DFT results

At the DFT-r2SCAN level, a neutral Ga vacancy (next to 1 Ga, 2 S and 1 Te) in a sheet of Ga2TeS (32-atom cell) shows a total magnetization of the cell of 1 μB and a largest local magnetic moment (spin contribution) of 0.070 μB.
At the DFT-r2SCAN level, As on the Zn site in zinc telluride (P6422) (1/12 substitution) shows a total magnetization of the cell of 1 μB and a largest local magnetic moment (spin contribution) of 0.417 μB.
According to DFT-r2SCAN, Co on the Fe site in monoclinic iron(III) arsenate (1/8 substitution) (remark: not the ground state) has a total magnetization of the cell of 39 μB and a largest local magnetic moment (spin contribution) of 3.972 μB.
At the DFT-PBEsol level, a neutral missing In atom in Ba2LuInSe5 (P21) (36-site supercell) (remark: doubtful: the moment doesn't fit the electron count, so bands are partly filled on this k-mesh) shows a total magnetization of the cell of 0.676 μB and a largest local magnetic moment (spin contribution) of 0.201 μB.
At the DFT-PBEsol level, Bi on the Be site in orthorhombic beryllium silicon nitride (1/8 substitution) shows a total magnetization of the cell of 0.969 μB and a largest local magnetic moment (spin contribution) of 0.117 μB.
According to r²SCAN+rVV10, a neutral missing P atom (site 1 of 5) in In2Al6P5As3 (P3m1) (48-site supercell) (remark: doubtful) has a total magnetization of the cell of 1 μB.
At the PBEsol+SOC level, Y on the Hf site (site 1 of 2) in Hf3GeO8 (P2/m) (1/6 substitution) shows a total magnetization of the cell of 0.970 μB, a largest local magnetic moment (spin contribution) of 0.552 μB and a maximum magnitude of the site-projected orbital moment of 0.006 μB.
According to r²SCAN+rVV10, P on the O site in paratellurite (tellurium(IV) oxide) (dopant: P, 3.12%) has a total magnetization of the cell of 1 μB and a largest local magnetic moment (spin contribution) of 0.471 μB.
At the optPBE-vdW level, Hf on the Nb site (site 2 of 2) in bismuth orthoniobate (P-1) (1/4 substitution) (remark: doubtful: the moment doesn't fit the electron count, so bands are partly filled on this k-mesh) shows a total magnetization of the cell of 0.833 μB and a largest local magnetic moment (spin contribution) of 0.126 μB.
According to DFT-HSE06, Cd on the Fe site in Sc2FeS4 (I41/amd) (1/4 substitution) has a total magnetization of the cell of 12 μB and a largest local magnetic moment (spin contribution) of 3.517 μB.
At the DD-RSH-CAM level, a neutral Cs vacancy in CsH6AsC2Se2 (C2/c) (48-atom cell) shows a total magnetization of the cell of 1 μB.
According to vdW-DF2, Pb on the Ga site (site 4 of 4) in Ga4BNP4 (R3m) (1/12 substitution) (remark: doubtful: the moment doesn't fit the electron count, so bands are partly filled on this k-mesh) has a total magnetization of the cell of 0.751 μB and a largest local magnetic moment (spin contribution) of 0.155 μB.
At the DFT (LDA) level, neutral interstitial In in InYAl2N4 (P3m1) (biaxially strained by +3% in the (0001) plane (ordered-cell indices), supercell of 32 atoms) (remark: doubtful) shows a total magnetization of the cell of 0.290 μB and a largest local magnetic moment (spin contribution) of 0.019 μB.
At the DFT-PBEsol level, Gd substituting for In in zinc-blende InSb (F-43m) (12.5% Gd) shows a total magnetization of the cell of 7.065 μB and a largest local magnetic moment (spin contribution) of 7.002 μB.
At the DFT-PBEsol level, Cd on the Na site (site 1 of 2) in Na4TlI5 (Immm) (1/12 substitution) shows a total magnetization of the cell of 1 μB and a largest local magnetic moment (spin contribution) of 0.413 μB.
At the DFT-PBEsol level, a neutral Ba vacancy in BaS (R-3m) (under +0.8% of biaxial strain in the (111) plane, 32-atom cell) (remark: doubtful) shows a total magnetization of the cell of 0.249 μB and a largest local magnetic moment (spin contribution) of 0.035 μB.
At the DFT-r2SCAN level, a neutral missing Ta atom in barium metatantalate (P4/mmm) (36-site supercell) shows a total magnetization of the cell of 4.941 μB and a largest local magnetic moment (spin contribution) of 1.550 μB.
At the r²SCAN+D3(BJ) level, Cd on the Ag site in AgP3O8 (C2/m) (1/4 substitution) (remark: doubtful: it relaxed to a cell whose proportions differ from the given one's by over 8%) shows a total magnetization of the cell of 1 μB and a largest local magnetic moment (spin contribution) of 0.330 μB.
According to r²SCAN+rVV10, Nb2Sb12Te21 (P1) (close pair) has a total magnetization of the cell of 2 μB, a largest local magnetic moment (spin contribution) of 0.829 μB and a pair binding energy (negative = bound) of -0.066 eV.
According to DFT-r2SCAN, As substituting for S in Be2STe (I-42d) (1 in 8) (remark: doubtful) has a total magnetization of the cell of 0.327 μB and a largest local magnetic moment (spin contribution) of 0.087 μB.
At the DFT-r2SCAN level, C substituting for O (site 3 of 3) in Ta2O5 (Pmmn) (5% C) shows a total magnetization of the cell of 0.000 μB and a largest local magnetic moment (spin contribution) of 0.027 μB.
At the PBEsol+D3(BJ) level, a neutral missing O atom (site 5 of 5) in H2CuSeO5 (P-1) (36-site supercell) (remark: doubtful) shows a total magnetization of the cell of 2 μB and a largest local magnetic moment (spin contribution) of 0.611 μB.
At the LDA+U level, Cr on the Nb site in tetragonal perovskite potassium metaniobate (dopant: Cr, 25%) shows a total magnetization of the cell of 1 μB and a largest local magnetic moment (spin contribution) of 1.224 μB.
According to DD-r²SCANH, Sn on the In site (site 4 of 6) in In3GaSe2S2 (P3m1) (1/18 substitution) (remark: doubtful) has a total magnetization of the cell of 1 μB.